compound, system, method, remark, net Bader charge of the adsorbate [e], adsorption-induced work function shift Δφ [eV], highest-frequency harmonic mode of the adsorbate [cm-1]
MoO2F2 adsorbed on Mo(110) already carrying 10.7 NH adsorbates per square nanometre, in-plane cell area 1.12 nm², rev-vdW-DF2, "the layer rearranges into a higher form than its reference, and a lower one may exist", -1.85, 1.14, 600